Simulation summary

* amorphous SiO2 of ordinary density, built by bond switching, reaction Si-O + H2O → Si-OH + H-O of one molecule with one Si-O bond, at one 1.6 Å bond picked as typical, with the attacked Si bonded to 4 O, and the leaving O to 2 Si at an angle of 156° to the bond, at the transition state: r2SCAN+rVV10 (remark: the glass is a bond-switching model) Bader charge of the attacked Si 3.25 e, Bader charge of the leaving O -1.52 e, Bader charge of the molecule's O -1.39 e, Bader charge of the transferred H 0.66 e